First-principles data

## β-Si3N4(10-10) with NH2 and NH coverages of 4.5 and 4.5 nm⁻², etch step (*N)3Si(NH2) + HF(g) + H2O(g) → (*N)3SiF + H2O(g) + NH3(g) (HF replacing NH2, with H2O as the proton's relay), computational cell spanning 1.32 nm² in the surface plane
HSE06-D3(BJ)//r2SCAN+rVV10 with a ωB97M-V cluster correction results
remark: not checked against measurements; a proton is already shared or passed in the adsorbed state
co-adsorption energy of both molecules before reaction (negative if bound): -1.63 eV

## amorphous SiO2 with 4.1 F per nm², etch step (*O)SiF3 + HF(g) + NH3(g) → *OH + NH3(g) + SiF4(g) (HF breaking the last Si-O back bond, with NH3 as the proton's relay; once the site has reacted with 2 HF), at the Si that starts bonded to F at 1.56, F at 1.57, F at 1.57 and O at 1.60 Å, whose 1.60 Å bond breaks, 1.45 nm² cell
r2SCAN+rVV10 results
remark: not checked against measurements; a proton is already shared or passed in the adsorbed state; one patch of a glass that a learned potential made; one site of one small amorphous model; the surface is metastable, as it has a lower form
co-adsorption energy of both molecules before reaction (negative if bound): -1.50 eV